We ran transition-state theory on RPBE with rev-vdW-DF2's prefactor on an isolated Pd adatom on the clean (001) surface of tetragonal β-Mo$_{2}$N-type W$_{2}$N (remark: the same calculation in r2SCAN+rVV10 missed its lab check on barriers; the surface is metastable, as it has a lower form) and found that its rate per path of hopping in the second easiest direction (25 °C) is 1.6e-10 s⁻¹, its rate per path of hopping in the second easiest direction (100 °C) is 5.4e-06 s⁻¹, its rate per path of hopping in the second easiest direction (250 °C) is 0.76 s⁻¹ and its rate per path of hopping in the second easiest direction (400 °C) is 550 s⁻¹.

When chromium impurity atoms dissolved in Nb$_{4}$N$_{3}$ (space group I4/mmm) (rich limits from the elemental reference phases or the onset of spontaneous vacancy formation, neglecting secondary compound phases) is calculated with PBEsol on r²SCAN geometries (remark: the same calculation in r2SCAN missed its lab check), the equilibrium activation energy of diffusion by Nb vacancies, from its most stable site (Nb-rich) is 5.24 eV and the equilibrium activation energy of diffusion by Nb vacancies, from its most stable site (N-rich) is 3.21 eV.

We ran HSE06 ΔSCF on r²SCAN+rVV10 geometries on an F atom (no bond to the surface; accepting 3 H bonds from N) of reacted HF (split into F (with no bond to the surface) and H (on N)) on GaN (10-10) face with all top gallium sites singly occupied by NH$_{2}$ and all top nitrogen sites singly occupied by hydrogen (at a coverage of 1.01/nm²) (remark: not checked against measurements; other products may be lower) and found that its core-level F 1s binding-energy shift (relative to F bonded to H in gaseous HF) is -7.62 eV.

When Al(CH$_{3}$)$_{3}$* on Al-precovered Ru(10-15), 5.9 Al nm⁻² (slab area 1.35 × 10⁻¹⁴ cm² per cell) is calculated with rev-vdW-DF2 (remark: an adsorbed state may be short-lived; it may split as it lands), the net Bader charge on the adsorbate is -0.01 e, the work function change on adsorption is -0.32 eV and the highest harmonic wavenumber of the adsorbate is 3011 cm-1.

When the reaction TiCpCl3* + H* → TiCl3* + CpH* on Si/Ti-terminated Ti5Si3(0001) is calculated with RPBE//rev-vdW-DF2 (remark: this method puts whole depositions too far uphill; the program warned about an electronic state), the reaction energy (each species adsorbed separately) is 0.08 eV.

We ran r²SCAN+rVV10 on the etch step (*Si)2(*SiF)SiF + Cl2(g) → (*Si)2SiClF + *SiClF (Cl2 breaking the Si-Si dimer bond) on dimerized Si(100)-(2×1) with one terminal Si-F bond per dimer atom (simulation box with 1.18 nm² in-plane area) (remark: not checked against measurements; the molecule's second half may instead land elsewhere or escape) and found that its reaction energy (from the separated reactants to the product) is -3.81 eV.

We ran PBEsol + harmonic transition-state theory on rescaled r²SCAN geometries and vibrations on diffusion of interstitial O in PtAl$_{2}$ (space group Fm-3m) (remark: not checked against measurements; the lowest interstitial has a host atom off its site, which may take a high barrier to reach; in the undisturbed crystal it would dissolve less, bind to vacancies more strongly and perhaps move faster; reaching this path from the most stable site may cost more) and found that its log10 of the diffusivity in m²/s (100 °C) is -19.6, its log10 of the diffusivity in m²/s (400 °C) is -14.3, its log10 of the diffusivity in m²/s (800 °C) is -11.8, its activation energy of diffusion (Arrhenius slope at 400 °C) is 0.88 eV and its log10 of the diffusion prefactor D0 in m²/s (400 °C) is -7.7.

We ran r²SCAN on HSE06 geometries on a Rh dopant on a Zn site (RhZn) in ZnO (charge +1, spin 1, about C3v symmetry, nucleus: O with 3 Zn at 2.01 Å and 1 Rh at 2.07 Å, 2.07 Å from the atom with the most spin) (remark: in a test radical the isotropic part was over 25% off the all-electron value) and found that its isotropic ¹⁷O hyperfine coupling a is -1.06 MHz and its axial ¹⁷O hyperfine coupling b (A∥ = a + 2b) is 1.70 MHz.